- ordered Sc0.25Ga0.75N (120) surface (Pmn21, orthorhombic): DFT-r2SCAN surface energy 1.75 J m⁻²
- NiCu2SiTe4 (110) surface (I-42m, tetragonal): DFT-r2SCAN surface energy 0.38 J m⁻²
- Al3CoTi2 (102) surface (P4/mmm, tetragonal): DFT-r2SCAN surface energy 2.02 J m⁻²
- NiRh2Bi6 (Pnnm), (010) surface, no spin: DFT-r2SCAN surface energy 0.76 J m⁻²
- gamma-V2Cu2O7 (-111) surface: r2SCAN+U surface energy 0.56 J m⁻²
- Ga2Hf6Y4N5 (001) surface (C2/m, monoclinic): DFT-PBEsol surface energy 1.28 J m⁻²
- Ga4CaO7 (100) surface (C2/c, monoclinic): DFT-r2SCAN surface energy 1.22 J m⁻²
- AuCs2N3 (201) surface (P4/mbm, tetragonal): r2SCAN+rVV10 surface energy 0.31 J m⁻²
- CuNdO3 (111) surface (Pbcm, orthorhombic): DFT-r2SCAN surface energy 0.97 J m⁻²
- TaLi6Sb17O48 (110) surface (C2/m, monoclinic): DFT-r2SCAN (remark: may be polar) surface energy 1.64 J m⁻²
- AlBeNi2 (111) surface (Fm-3m, cubic), spin-restricted: DFT-r2SCAN surface energy 2.34 J m⁻²
- Rh2BaP4 (111) surface (Fddd, orthorhombic): DFT-r2SCAN surface energy 0.69 J m⁻²